First-principles data

At the harmonic transition-state theory on rev-vdW-DF2 level, the reaction SiH2I2* → SiHI2* + H* on Si-terminated CoSi2(111) precovered with 4.0 (Cp) per nm² (1.49 nm² cell) (remark: this method missed its lab check on clean surfaces' barriers) shows a log10(k1/s⁻¹), forward step, T = 200 °C of 4.4, a log10(k1/s⁻¹), forward step, T = 300 °C of 5.9, a log10(k1/s⁻¹), forward step, T = 400 °C of 6.9 and a base-10 logarithm of the reaction probability per incident gas molecule at 300 °C, if not blocked by the layer of -6.4.
At the harmonic transition-state theory on r2SCAN+rVV10//rev-vdW-DF2 level, the reaction SiIOCH(CH2N(CH3)2)(CH3)* → dmap* + SiI* on Ni-terminated δ-Ni2Si(100) (axes b < a < c) (dmap: 1-dimethylamino-2-propoxide) (remark: the same calculation in rev-vdW-DF2 missed its lab check on barriers; further bonds break past the saddle) shows a log10(k1/s⁻¹), forward step, T = 200 °C of 2.1, a log10(k1/s⁻¹), forward step, T = 300 °C of 3.9 and a log10(k1/s⁻¹), forward step, T = 400 °C of 5.2.
At the harmonic transition-state theory on rev-vdW-DF2 level, dissociation of adsorbed N2H4 into 2 adsorbed NH2 on Cu(111) (remark: this method missed its lab check on barriers) shows a log10(k1/s⁻¹), forward step, T = 200 °C of 5.5, a log10(k1/s⁻¹), forward step, T = 300 °C of 6.9, a log10(k1/s⁻¹), forward step, T = 400 °C of 7.8, a log10(k_rev/s⁻¹) at 300 °C, per site at unit coverages of -1.2 and a common logarithm of the reaction probability per molecule striking the surface from the gas at 300 °C of -2.4.
At the harmonic transition-state theory on rev-vdW-DF2 level, scission of surface-bound CCHCH(O)CCC into surface-bound CCCCHO and CHC on Ru(10-11) (remark: this method missed its lab check on barriers) shows a log10(k1/s⁻¹), forward step, T = 200 °C of 6.5, a log10(k1/s⁻¹), forward step, T = 300 °C of 7.7, a log10(k1/s⁻¹), forward step, T = 400 °C of 8.6 and a log10(k_rev/s⁻¹) at 300 °C, per site at unit coverages of 0.5.
At the harmonic transition-state theory on RPBE//rev-vdW-DF2 level, *SiClF → *SiF + *Cl on TaSi2(10-12) (Si-terminated) (remark: the saddle is mainly another motion than the bond's breaking) shows a log10(k1/s⁻¹), forward step, T = 200 °C of 8.5, a log10(k1/s⁻¹), forward step, T = 300 °C of 9.1, a log10(k1/s⁻¹), forward step, T = 400 °C of 9.5 and a log10(k_rev/s⁻¹) at 300 °C, per site at unit coverages of 6.4.
At the harmonic transition-state theory on rev-vdW-DF2 level, MoO2Br2* → MoO2Br* + Br* on Mo(110) already carrying 7.1 × 10¹⁴ CH3/cm² (1.12 nm² cell) (remark: this method missed its lab check on clean surfaces' barriers; only an estimate, as no saddle converged; may be too fast, as any rise to the separated fragments isn't counted) shows a log10(k1/s⁻¹), forward step, T = 200 °C of 6.0, a log10(k1/s⁻¹), forward step, T = 300 °C of 7.1, a log10(k1/s⁻¹), forward step, T = 400 °C of 7.9 and a base-10 logarithm of the reaction probability per incident gas molecule at 300 °C, if not blocked by the layer of 0.0.
According to harmonic transition-state theory on RPBE//rev-vdW-DF2, the Cl-transfer step from adsorbed SiCl4 to the Rh(111) surface, SiCl4* → SiCl3* + Cl* (remark: the saddle is mainly another motion than the bond's breaking; the reactant is unbound in this method, so this means little) has a log10(k1/s⁻¹), forward step, T = 200 °C of 5.3, a log10(k1/s⁻¹), forward step, T = 300 °C of 6.5 and a log10(k1/s⁻¹), forward step, T = 400 °C of 7.3.
At the harmonic transition-state theory on optB88-vdW//rev-vdW-DF2 level, the reaction CHCHC* → C2H2* + C* on Ni/Si-terminated NiSi(010) (axes b < a < c) (remark: the same calculation in rev-vdW-DF2 missed its lab check on barriers; the barrier may be too low, as DFT didn't follow the whole path) shows a log10(k1/s⁻¹), forward step, T = 200 °C of -0.8, a log10(k1/s⁻¹), forward step, T = 300 °C of 1.7, a log10(k1/s⁻¹), forward step, T = 400 °C of 3.4 and a log10(k_rev/s⁻¹) at 300 °C, per site at unit coverages of 5.3.
According to harmonic transition-state theory on optB88-vdW//rev-vdW-DF2, the adsorbed-state dissociation Cu(CH3NC(CH3)NCH2)* → Cu* + CH3NC(CH3)NCH2* on θ-CuAl2(001) terminated by Al (remark: the same calculation in rev-vdW-DF2 missed its lab check on barriers; no saddle, as the path falls straight to the products) has a log10(k1/s⁻¹), forward step, T = 200 °C of 10.9, a log10(k1/s⁻¹), forward step, T = 300 °C of 11.1 and a log10(k1/s⁻¹), forward step, T = 400 °C of 11.2.
At the harmonic transition-state theory on rev-vdW-DF2 level, HCOO* → CO2* + H* on Ir(111) precovered with 13.6 F/nm² (1.03 nm² cell) (remark: this method missed its lab check on clean surfaces' barriers; the barrier may be too high, as the path starts above the reactants' lowest state; the saddle is mainly another motion than the bond's breaking) shows a log10(k1/s⁻¹), forward step, T = 200 °C of -6.8, a log10(k1/s⁻¹), forward step, T = 300 °C of -3.0, a log10(k1/s⁻¹), forward step, T = 400 °C of -0.4 and a log10(k_rev/s⁻¹) at 300 °C, per site at unit coverages of -2.6.
According to harmonic transition-state theory on optB88-vdW//rev-vdW-DF2, the reaction Ta(CH3O)* + H* → Ta* + CH3OH* on N-terminated ε-TaN(10-11) (remark: the same calculation in rev-vdW-DF2 missed its lab check on barriers; only an estimate, as no saddle converged) has a log10 of the forward rate constant in site⁻¹ s⁻¹ at 200 °C and unit coverages of -22.3, a log10 of the forward rate constant in site⁻¹ s⁻¹ at 300 °C and unit coverages of -16.3, a log10 of the forward rate constant in site⁻¹ s⁻¹ at 400 °C and unit coverages of -12.1 and a log10(k_rev/s⁻¹) at 300 °C, per site at unit coverages of 5.4.
According to harmonic transition-state theory on optB88-vdW//rev-vdW-DF2, the reaction Ti(C6H6)* → Ti* + C6H6* on Al-terminated Al3Ti(110) (remark: the same calculation in rev-vdW-DF2 missed its lab check on barriers; the saddle has no imaginary mode on a rigid slab) has a log10(k1/s⁻¹), forward step, T = 200 °C of -9.4, a log10(k1/s⁻¹), forward step, T = 300 °C of -5.4, a log10(k1/s⁻¹), forward step, T = 400 °C of -2.5 and a log10(k_rev/s⁻¹) at 300 °C, per site at unit coverages of 8.6.